First-principles data

Ti2CoRuPt2Al2 in C222 was studied in TM (remark: doubtful: it includes the strain energy of another functional's geometry), where its mixing energy relative to TiCoPtAl and TiRuPtAl in the I-4m2 structure equals 6.169 meV per atom.